Calculations on a 2D slab of yttrium niobium selenide YNbSe4 [P2/m] (1 monolayer) with PBE+D3(BJ) yield a calculated band gap of 0.00 eV.